{"compound": "Cd2SnBr6 (cadmium tin bromide)", "space_group": "C2/m, no. 12", "system": "neutral bromine vacancy defect (next to 1 Cd and 2 Sn), simulation box of 36 atoms", "method": "r2SCAN+D3(BJ)", "computed largest energy gap near the Fermi level [eV]": 1.319, "computed energy gap between occupied and unoccupied states [eV]": 0.564}
{"compound": "W3CoNiAl3 intermetallic", "space_group": "P-62c, no. 190", "method": "SevenNet-0 (machine-learned potential)", "volume [Å^3/atom]": 14.5}
{"compound": "HfNbTi2O8 (hafnium niobium titanium oxide)", "space_group": "Cmmm, no. 65", "system": "(010) slab, thickness t = 10.0 Å", "method": "HISS", "net magnetization [μB/atom]": 0.08}
{"compound": "CoPt4", "space_group": "I4/mmm", "system": "Ni substituting for Co, 1 in 5", "method": "r²SCAN", "density of states N(E) averaged over approximately E_F ± 0.4 eV [states/eV per atom]": 1.078, "spin polarisation in the vicinity of the Fermi level [%]": -23.75, "total spin moment m_s of the cell [μB]": 15.13, "highest spin moment of any atom [μB]": 2.241}
{"compound": "Ag4TeO4S", "space_group": "P213", "system": "Fe substituting for Ag (6-fold site), 1 in 16", "method": "GGA-PBEsol", "a-axis length [Å]": 8.654, "mean distance between the dopant and the closest atom [Å]": 2.010, "change in cell volume per atom [%]": 0.275}
{"compound": "L12 Cu3Pd", "space_group": "Pm-3m, no. 221", "system": "arsenic atom occupying a copper lattice site, 16.7% As substitution", "method": "HSE", "density of states N(E) averaged over approximately E_F ± 0.4 eV [states/eV per atom]": 0.254}
{"compound": "L12 Co3V", "system": "gold atom occupying a vanadium lattice site, substituted fraction x = 1/8", "method": "rev-vdW-DF2", "remark": "doubtful: it includes the strain energy of another functional's geometry", "substitution energy E_sub [eV]": 2.87}
{"compound": "HNaSeZn", "space_group": "R-3m, no. 166", "system": "neutral sodium on the zinc site, simulation box of 32 atoms", "method": "r²SCAN", "computed largest energy gap near the Fermi level [eV]": 2.807, "computed energy gap between occupied and unoccupied states [eV]": 0.000}
{"compound": "Sc4BiTeS2", "space_group": "Pmmm", "method": "r²SCAN", "remark": "doubtful: the cell and its end members may not have kept one structure", "ΔE_mix vs. Pmmm Sc4BiS3 and Pmmm Sc4BiTe3 [meV atom⁻¹]": 117.3}
{"compound": "B2 AlPd", "space_group": "Pm-3m, no. 221", "method": "MS-PBEl", "remark": "doubtful", "density of states N(E) averaged over approximately E_F ± 0.4 eV [states/eV per atom]": 0.332}
{"compound": "CaHgBr2 (calcium mercury bromide)", "space_group": "R-3m, no. 166", "system": "(11-20) slab, thickness t = 10.4 Å", "method": "HSE", "remark": "doubtful: the result may owe much to the strain of another method's geometry", "computed electronic band gap [eV]": 3.04}
{"compound": "CF2Sc2", "space_group": "R-3m, no. 166", "system": "two-dimensional structure, 3-layer-thick film", "method": "vdW-DF3-opt1", "EA [eV]": 4.27}
{"compound": "NiHfP2 (nickel hafnium phosphide)", "space_group": "P4/nmm, no. 129", "method": "r²SCAN", "a-axis length [Å]": 3.578, "cell parameter along the c axis [Å]": 8.836}
{"compound": "K2SnSe3 (potassium tin selenide)", "space_group": "P-1, no. 2", "system": "neutral selenium on the tin site, supercell size: 36 atoms, reference: pure elements", "method": "DFT-LDA", "remark": "doubtful: it includes the strain energy of another functional's geometry", "formation energy E_f [eV]": 1.95}
{"compound": "VWMo2Si8", "space_group": "Cmm2", "system": "(010) surface, 7.8 Å film", "method": "r2SCAN+rVV10+SOC", "specific surface energy [J/m²]": 2.69}
{"compound": "Ag4Cu intermetallic", "space_group": "C2/m, no. 12", "system": "neutral silver vacancy defect, 30-site supercell, μ_Cu at the Cu-rich limit", "method": "r2SCAN+D4", "formation energy E_f [eV]": 1.06}
{"compound": "Ta4Cr3 intermetallic", "space_group": "P6/mmm, no. 191", "system": "neutral tantalum vacancy defect (14-fold site), 28-site supercell, μ_Cr at the Cr-rich limit", "method": "r²SCAN", "formation energy E_f [eV]": 3.58}
{"compound": "AgAu2Ca2In3Y", "space_group": "Amm2, no. 38", "system": "(010) slab, thickness t = 20.3 Å", "method": "r2SCAN+SOC", "remark": "doubtful: it includes the strain energy of another functional's geometry", "specific surface energy [J/m²]": 1.01}
{"compound": "CNb2Si", "space_group": "P63/mmc, no. 194", "system": "hafnium atom occupying a niobium lattice site, substituted fraction x = 1/16", "method": "r²SCAN", "substitution energy E_sub [eV]": -0.37}
{"compound": "FeOBr", "space_group": "P2/c", "system": "neutral Br vacancy, 24-atom cell", "method": "SOGGA", "remark": "doubtful", "total spin moment m_s of the cell [μB]": 0.009, "highest spin moment of any atom [μB]": 3.616}
{"compound": "B2 CoFe", "space_group": "Pm-3m, no. 221", "system": "silver atom occupying an iron lattice site, substituted fraction x = 1/16", "method": "r²SCAN", "density of states N(E) averaged over approximately E_F ± 0.4 eV [states/eV per atom]": 0.318, "spin polarisation in the vicinity of the Fermi level [%]": -12.66, "total spin moment m_s of the cell [μB]": 72.41, "highest spin moment of any atom [μB]": 3.082}
{"compound": "NiO6SrTe", "space_group": "P312, no. 149", "method": "SCAN+rVV10", "directional harmonic mean hole mass ⟨1/m_h*⟩⁻¹ [m_0]": 3.529}
{"compound": "Y2Pt10AlGa3", "space_group": "Amm2", "method": "SOGGA11", "remark": "doubtful: it includes the strain energy of another functional's geometry", "formation energy per atom [eV atom⁻¹]": -0.87}
{"compound": "LaSnSe (lanthanum tin selenide)", "space_group": "I4/mmm, no. 139", "method": "GGA-PBEsol", "formation energy per atom [eV atom⁻¹]": -1.38}
{"compound": "cesium nickel trifluoride", "space_group": "R3m, no. 160", "system": "cobalt atom occupying a nickel lattice site (site 1 of 2), substituted fraction x = 1/6", "method": "HSE", "substitution energy E_sub [eV]": -0.06}
{"compound": "In3Al2P5", "space_group": "C2", "system": "(100) surface, 9.0 Å film", "method": "MACE-MPA-0+D3(BJ) (machine-learned potential)", "specific surface energy [J/m²]": 1.49}
{"compound": "LaPtPdAl2 intermetallic", "space_group": "P4/nmm, no. 129", "system": "neutral aluminum on the platinum site, supercell size: 30 atoms, reference: pure elements", "method": "r2SCAN+SOC", "remark": "doubtful: it includes the strain energy of another functional's geometry", "formation energy E_f [eV]": 1.97}
{"compound": "Y2Pt3AlSi4 (yttrium platinum aluminum silicide)", "space_group": "P-4m2, no. 115", "method": "HSE", "remark": "doubtful", "density of states N(E) averaged over approximately E_F ± 0.4 eV [states/eV per atom]": 0.217}
{"compound": "ZrPt2Se4Te2", "space_group": "Cm", "system": "sheet, 2 layers", "method": "optB88-vdW", "remark": "doubtful", "WF [eV]": 4.93}
{"compound": "ordered Ga0.5Al2.5N2P", "space_group": "Cm, no. 8", "system": "germanium atom occupying a phosphorus lattice site (site 2 of 2), substituted fraction x = 1/8", "method": "AK13", "remark": "doubtful", "total spin moment m_s of the cell [μB]": 1.002}
{"compound": "SrNbIr intermetallic", "space_group": "P4/nmm, no. 129", "system": "(100) slab, thickness t = 9.1 Å", "method": "HSE", "remark": "doubtful: it includes the strain energy of another functional's geometry", "specific surface energy [J/m²]": 1.42}
{"compound": "wolframite-type scandium tantalate", "space_group": "P2/c, no. 13", "method": "GW (G₀W₀@r2SCAN)", "median optical transition energy [eV]": 9.914}